Within DFT-LDA, the Sn_Se^{0} defect (next to 3 Sn) in SnGeSe4 (P-3m1) (24-atom cell) is found to have a density of states within about 0.4 eV of the Fermi level of 0.373 states/eV per atom. Within DFT (PBEsol), the (001) surface of CoNi2Si6 (Immm) (11.4 Å film) is found to have a mean distance to the nearest neighbour of 2.300 Å, a distance between the film's outermost nuclei of 9.512 Å and a shortest distance between two atoms of 2.258 Å. Within r2SCAN meta-GGA, the Sn_Al defect (next to 8 Al and 4 Nb) in TiNbAl6 (P4/mmm) (1 in 24) is found to have a lattice constant a of 3.843 Å, a lattice constant c of 8.616 Å, a mean distance from the doped site to its 12 nearest neighbours of 2.887 Å and a change in volume per atom of 1.488 %. Within r2SCAN meta-GGA, Hf3CoPd2Ge3 (Amm2) is found to have a formation energy of -0.73 eV/atom. The (010) face of In2AlAs2Sb (Imm2) (8.6 Å film) was studied in DFT (PBE) (remark: doubtful: it includes the strain energy of another functional's geometry), where its surface energy equals 0.51 J/m2. AsP3 (Cm) was studied in PBE+D3(BJ), where its calculated band gap equals 0.00 eV. Within DFT-LDA, β-Sn (I41/amd) is found to have a density of states within about 0.2 eV of the Fermi level of 0.476 states/eV per atom and a mean Fermi velocity of 12.73 10⁵ m/s. Within DFT (PBEsol), the (110) face of body-centered cubic Li (9.7 Å film) is found to have a surface energy of 0.51 J/m2. The Si_P defect (site 1 of 5) in Ga6P5As (P3m1) (20% Si) was studied in DFT (PBEsol), where its lattice constant a equals 3.857 Å, its lattice constant c equals 19.32 Å, its mean distance from the doped site to its 4 nearest neighbours equals 2.435 Å and its change in volume per atom equals 1.250 %. GaAlN2 (R-3m) was studied in DFT (PBE), where its volume equals 9.1 Å³/atom. Within PBE+D3, Ge2CO2 (I-4m2) is found to have a volume of 12.4 Å³/atom. Pd2Ni2GeSi3 (Pm) was studied in vdW-DF-cx, where its density of states within about 0.4 eV of the Fermi level equals 0.315 states/eV per atom.